Calculated properties

Compound, Space group, Case, Functional, Remark, Result
orthorhombic Au4 Ni1, "Immm, #71", in the PdAu₄ lattice, PBEsol, -, density of electronic states g(E) within roughly 0.2 eV on either side of the Fermi level 0.614 states/eV per atom
hexagonal ordered V₂In₀.₅Al₀.₅C, "P-6m2, #187", -, r2SCAN, -, density of electronic states g(E) within roughly 0.2 eV on either side of the Fermi level 0.609 states/eV per atom
orthorhombic Al3 Co1 Hf1 Ni2 Zr2, "Amm2, #38", "under biaxial strain of +2% in the (001) plane, other dimensions fixed", HSE06, -, density of electronic states g(E) within roughly 0.2 eV on either side of the Fermi level 0.479 states/eV per atom; strain energy 12.27 meV per atom; half-trace of the in-plane stress tensor (compression negative) 6.086 GPa
orthorhombic Al4 Co2 Cu1 Ni1, "Amm2, #38", -, PBEsol, -, density of electronic states g(E) within roughly 0.2 eV on either side of the Fermi level 0.501 states/eV per atom; G_VRH 82.94 GPa; isotropic Young's modulus in the Voigt–Reuss–Hill (VRH) scheme 214.3 GPa; Poisson's ratio (Voigt–Reuss–Hill average) 0.292; longitudinal wave speed cL in a polycrystal 6.782 km s⁻¹; vt (polycrystal) 3.675 km s⁻¹
rhombohedral Ba1 Ni3, "R-3m, #166", +3% (0001) biaxial strain, PBEsol, -, density of electronic states g(E) within roughly 0.2 eV on either side of the Fermi level 1.068 states/eV per atom; Fermi-surface average of vF 2.435 10⁵ m/s; strain energy 25.21 meV per atom; half-trace of the in-plane stress tensor (compression negative) 6.831 GPa
VRh, P4/mmm, at 3 GPa, SCAN, -, density of electronic states g(E) within roughly 0.2 eV on either side of the Fermi level 1.006 states/eV per atom; Fermi-surface average of vF 4.602 10⁵ m/s
trigonal Co1 Mo2 Ni2 Si4, "P3m1, #156", -, MGGAC, -, density of electronic states g(E) within roughly 0.2 eV on either side of the Fermi level 0.441 states/eV per atom
monoclinic As3 Mo1 Nb1, "C2/m, #12", -2.4% (100) biaxial strain, r2SCAN+D3(BJ)-ATM, -, density of electronic states g(E) within roughly 0.2 eV on either side of the Fermi level 0.463 states/eV per atom
trigonal N4 Sc2 Zr3, "P-3m1, #164", -, rSCAN, doubtful, density of electronic states g(E) within roughly 0.2 eV on either side of the Fermi level 0.353 states/eV per atom
tetragonal Mn1 Sb2 Tb1, "P4/nmm, #129", +2.4% (001) biaxial strain, r2SCAN, -, density of electronic states g(E) within roughly 0.2 eV on either side of the Fermi level 1.009 states/eV per atom; spin polarization P close to the Fermi level -44.73 %; largest atomic spin magnetic moment 5.936 μB; half-trace of the in-plane stress tensor (compression negative) 2.729 GPa
α-Ti, "P6₃/mmc, #194", -, SG4, "doubtful: the average over energy may be far from the value at the Fermi level itself, and can even change the other way", density of electronic states g(E) within roughly 0.2 eV on either side of the Fermi level 1.120 states/eV per atom
orthorhombic Co1 Cu4 Ni3, "Cmm2, #35", -, HSE06, doubtful: the cell isn't fully relaxed, density of electronic states g(E) within roughly 0.2 eV on either side of the Fermi level 0.255 states/eV per atom; spin polarization P close to the Fermi level -10.24 %; largest atomic spin magnetic moment 2.387 μB
tetragonal Au2 Bi1 In1, "P4/mmm, #123", "-2.25% strain along the [100] axis, no transverse cell relaxation", PBEsol+D3, -, density of electronic states g(E) within roughly 0.2 eV on either side of the Fermi level 0.420 states/eV per atom; Fermi-surface average of vF 10.17 10⁵ m/s
γ-TiAl, P4/mmm, +0.5% uniaxial strain along [001], LDA (VWN), -, density of electronic states g(E) within roughly 0.2 eV on either side of the Fermi level 0.940 states/eV per atom; Fermi-surface average of vF 3.594 10⁵ m/s
TaAu2, Immm, -, BLYP, -, density of electronic states g(E) within roughly 0.2 eV on either side of the Fermi level 0.431 states/eV per atom; Fermi-surface average of vF 4.688 10⁵ m/s
monoclinic Cu1 Pt1 Sc3, "P2/m, #10", -, LDA, -, density of electronic states g(E) within roughly 0.2 eV on either side of the Fermi level 0.996 states/eV per atom
orthorhombic Co1 Rh1, "Pnma, #62", -, HSE06, -, density of electronic states g(E) within roughly 0.2 eV on either side of the Fermi level 0.510 states/eV per atom; spin polarization P close to the Fermi level -59.21 %; largest atomic spin magnetic moment 2.323 μB
orthorhombic Al3 Ca4 Rh1, "Pmm2, #25", -, AM05, -, density of electronic states g(E) within roughly 0.2 eV on either side of the Fermi level 0.634 states/eV per atom
RhCo4, I4/m, -, PBEsol, -, density of electronic states g(E) within roughly 0.2 eV on either side of the Fermi level 1.313 states/eV per atom; spin polarization P close to the Fermi level -50.02 %; largest atomic spin magnetic moment 1.702 μB; MCA energy (positive for easy-axis anisotropy) -0.018 meV per atom; uniaxial magnetocrystalline anisotropy constant Ku (positive for easy axis) -0.258 MJ/m³; orbital moment of the most magnetic element 0.075 μB
monoclinic ordered TiP₀.₂₅As₀.₂₅Sb₀.₅, "P2/m, #10", -, r2SCAN-L, -, density of electronic states g(E) within roughly 0.2 eV on either side of the Fermi level 0.689 states/eV per atom
Ru4Cu3Al3, Cm, -, r2SCAN, -, density of electronic states g(E) within roughly 0.2 eV on either side of the Fermi level 0.859 states/eV per atom
YMn2Ga2, I4/mmm, -, HSE06, not the ground state, density of electronic states g(E) within roughly 0.2 eV on either side of the Fermi level 0.425 states/eV per atom; spin polarization P close to the Fermi level -8.00 %; largest atomic spin magnetic moment 3.905 μB
VNi5, C2/m, on the lattice of NbNi5, GAM, -, density of electronic states g(E) within roughly 0.2 eV on either side of the Fermi level 1.197 states/eV per atom
monoclinic Ca2 N5 W2, "C2/m, #12", [010]–[001] shear strain: +1.5%, r2SCAN, -, density of electronic states g(E) within roughly 0.2 eV on either side of the Fermi level 0.175 states/eV per atom; strain energy 0.633 meV per atom; tangential stress 0.922 GPa
Ge3S4Te2, P3m1, +0.5% biaxial strain in the (0001) plane, r2SCAN+D3(BJ), -, density of electronic states g(E) within roughly 0.2 eV on either side of the Fermi level 0.482 states/eV per atom; strain energy 0.525 meV per atom; half-trace of the in-plane stress tensor (compression negative) 0.805 GPa
monoclinic In4 Ni1 Pd5, "C2/m, #12", -, PBEsol, doubtful, density of electronic states g(E) within roughly 0.2 eV on either side of the Fermi level 0.419 states/eV per atom
tetragonal Cu4 Ni1 Pt2 Rh1, "I4/mmm, #139", -1% (001) biaxial strain, HSE06, -, density of electronic states g(E) within roughly 0.2 eV on either side of the Fermi level 0.610 states/eV per atom; strain energy 1.335 meV per atom; half-trace of the in-plane stress tensor (compression negative) -1.627 GPa
Ru3Ni2Cu, P4mm, -, r2SCAN, -, density of electronic states g(E) within roughly 0.2 eV on either side of the Fermi level 1.150 states/eV per atom
tetragonal In1 Ni2 Ti1, "P4/mmm, #123", -, HSE06, -, density of electronic states g(E) within roughly 0.2 eV on either side of the Fermi level 0.289 states/eV per atom; Fermi-surface average of vF 5.515 10⁵ m/s
monoclinic Cu1 Pt1, "C2, #5", -2.4% (100) biaxial strain, PBEsol, "doubtful: the average over energy may be far from the value at the Fermi level itself, and can even change the other way", density of electronic states g(E) within roughly 0.2 eV on either side of the Fermi level 0.664 states/eV per atom
hexagonal Mo1 N4 V2 Zr1, "P-6m2, #187", -, vdW-DF3-opt1, -, density of electronic states g(E) within roughly 0.2 eV on either side of the Fermi level 0.599 states/eV per atom
tetragonal Ga4 Si1 Sr2 Zn3, "P-4m2, #115", -, mBEEF, -, density of electronic states g(E) within roughly 0.2 eV on either side of the Fermi level 0.273 states/eV per atom